Q: What does DFT (r2SCAN) give for the Ru grain boundary on (11-22) with its tightly packed Ru atom replaced by C?
A: The excess volume per unit area is 0.655 Å and the area-specific resistance (ASR) is 0.896 fΩ m².

Q: What does DFT (r2SCAN) give for Mo Σ11(332) GB + S_Mo (loose site) + C_Mo (tight site)?
A: The excess volume per unit area is 1.16 Å and the area-specific resistance (ASR) is 1.283 fΩ m².

Q: What does DFT (r2SCAN) give for a (10-14) grain boundary in ruthenium with interstitial nitrogen at both site 1 and site 3?
A: The excess volume per unit area is 0.474 Å and the area-specific resistance (ASR) is 0.746 fΩ m².

Task: estimate the DFT (r2SCAN) result for a Σ = 19 (331) grain boundary in Cu with S inserted into cavity 3.
Answer: excess volume per unit area 1.20 Å and area-specific resistance (ASR) 1.154 fΩ m²

Q: What does DFT (r2SCAN) give for a Σ13(510) tungsten grain boundary with Si substituted at the spacious site and one C atom in interstitial void 1?
A: The excess volume per unit area is 1.13 Å and the area-specific resistance (ASR) is 1.266 fΩ m².

Q: What does DFT (r2SCAN) give for the second variant of the (21-30) grain boundary in ruthenium with sulfur occupying interstice 1 and oxygen occupying interstice 3?
A: The excess volume per unit area is 0.933 Å and the area-specific resistance (ASR) is 1.478 fΩ m².

Q: What does DFT (r2SCAN) give for a Σ9(221) grain boundary in Rh with Si in hole 2 and B for its roomy atom and Si for its tight atom?
A: The excess volume per unit area is 1.49 Å and the area-specific resistance (ASR) is 0.762 fΩ m².

Q: What does DFT (r2SCAN) give for a Σ11(332) grain boundary in Mo with C in hole 3 and O for its roomy atom and O for its tight atom?
A: The excess volume per unit area is 1.10 Å and the area-specific resistance (ASR) is 1.686 fΩ m².